At the HSE06 ΔSCF on r2SCAN geometries level, an O atom (neighbours Ga at 1.87 Å (which has 4 O), Zn at 1.97 Å (4 O), Zn at 2.04 Å (4 O), Zn at 2.16 Å (3 O); 2.62 Å from the defect) at an O vacancy holding two H (charge 0; as two H on metals; the missing O was bonded to 3 In and 1 Zn; nearest metals In at 1.8 Å, Zn at 2.0 Å, In at 2.2 Å, In at 2.6 Å and Ga at 3.5 Å) in glassy InGaZnO4 (remark: not checked against measurements; a learned potential made the glass; includes a lasting rearrangement of the glass) shows a XPS chemical shift ΔE_b of the O 1s level relative to its mean in the defect-free film of 0.59 eV.
According to r2SCAN+rVV10//rev-vdW-DF2, *Al(CH3)F2 → *Al(CH3)F + *F on Al3Ti(110) (Al-terminated) (remark: the same calculation in rev-vdW-DF2 missed its lab check) has an E_TS − E_IS, with the adsorbed reactant as initial state of 0.68 eV and an E_TS − E(gas-phase reactant) of -1.43 eV.
At the transition-state theory on optB88-vdW//r2SCAN+rVV10 level, the reaction AlMe3 → AlMe2* + Me* (AlMe3 = trimethylaluminium) at a full inhibitor layer of butanethiol (bound by BuSH → C4H9S* + ½ H2; 6.1 per nm²), less one molecule per cell, on bare Cu(111) surface (in-plane cell area 1.48 nm², pressure of the gas 10 Pa) (remark: not checked against measurements; from a constrained structure, not a true saddle; the top may be a constrained point on the way into the layer; with estimated vibrations) shows a decadic logarithm of the rate coefficient in s⁻¹ for reaction out of the adsorbed state at 250 °C of 6.0.
At the DFT (PBEsol) level, the band of the O-C stretch of CH3 bonded to O (mixed with the bend of OH bonded to two Al and Hf; one mode per cell) at the reacting site after the step O-H* + Hf(MeCp)2Me(OMe) → O-Hf(MeCp)2(OMe)* + CH4 on hydroxylated α-Al2O3(0001), with 15.3 bridging OH per nm² (1.4 nm² cell) (remark: the product may have lower forms) shows a mean length of the bonds involved in the stretch of 1.394 Å.
At the DD-PBE0 on HSE06 geometries level, Au on Si's site next to N on Si's site in diamond cubic Si (Fd-3m) (charge 0, spin 1, about C3v symmetry, nucleus: Si with 4 Si at 2.34 to 2.36 Å, 3.82 Å from the atom with the most spin, mean of 3 alike) (remark: the ground state is unsure) shows an atomic spin population (Voronoi partitioning) of 0.008 electrons.
At the hybrid DFT (HSE06) level, a Si-site vacancy neighboring an O-site vacancy (VSi–VO) in α-quartz SiO2 (P3221) (charge -1, spin 1/2, about C1 symmetry, nucleus: O with 2 Si at 1.60 to 1.65 Å, 2.7 Å from the atom with the most spin) shows a PAW-sphere p spin population of the atom of 0.007 electrons.
According to PBEsol on r2SCAN+rVV10 geometries, a free-standing (101) film of 8 cation layers cut from polar orthorhombic (Pca21) HfO2 (polar axis c, with 1 × (3 O replaced by 2 N) on each face per 36 Å² cell, faces named by its polarization as cut) (remark: not checked against measurements) has an energy of the parent bulk crystal relative to the bulk monoclinic (P21/c) phase of 60.0 meV per cation.
At the DFT (r2SCAN) level, Al on Si's site in TiSi2 (Fddd) (remark: not checked against measurements) shows an Al impurity formation energy, referenced to bulk Al and bulk Si of 0.35 eV.